{"compound": "AgAl3As2Te2", "space_group": "P-4m2", "method": "DD-RSH-CAM", "calculated lowest direct bandgap [eV]": 1.874}
{"compound": "NbMo2", "space_group": "P4/mmm", "method": "PET-OMat-S (machine-learned potential)", "remark": "without LO-TO splitting", "ω_max(Γ) [cm⁻¹]": 252}
{"compound": "Sc3CuIn3Si2", "space_group": "P-62m", "method": "AM05", "electronic DOS in a window of about ±0.2 eV centered on the Fermi energy [states/eV per atom]": 0.583}
{"compound": "Sn7Ge4Si", "space_group": "P3m1", "system": "+1.6% biaxial strain in the (0001) plane", "method": "r²SCAN", "a-axis length [Å]": 4.443, "c [Å]": 21.35, "density [g cm⁻³]": 5.230, "average nearest-neighbor distance [Å]": 2.670, "minimum distance from Sn to its nearest neighbors [Å]": 2.616, "maximum distance from Sn to its first-shell neighbors [Å]": 2.818}